Computed values

Crystal	Space group	Case	Functional	Remark	Result
orthorhombic rhodium silicide (RhSi)	Pnma, no. 62	Cu impurity, element-rich limits at μi = μi(pure element) or where a vacancy formation energy reaches zero, other compounds neglected	optB86b-vdW on r²SCAN geometries	the same calculation in r2SCAN missed its lab check	equilibrium activation energy for diffusion by the Si vacancy mechanism, relative to its most stable site (Rh-rich limit) 1.83 eV; equilibrium activation energy for diffusion by the Si vacancy mechanism, relative to its most stable site (Si-rich limit) 5.81 eV
hexagonal niobium disilicide (NbSi2)	P6_222, no. 180	Ge impurity, element-rich limits at μi = μi(pure element) or where a vacancy formation energy reaches zero, other compounds neglected	r2SCAN	this method missed its lab check	equilibrium activation energy for diffusion by the Si vacancy mechanism, relative to its most stable site (Nb-rich limit) 2.28 eV; equilibrium activation energy for diffusion by the Si vacancy mechanism, relative to its most stable site (Si-rich limit) 3.08 eV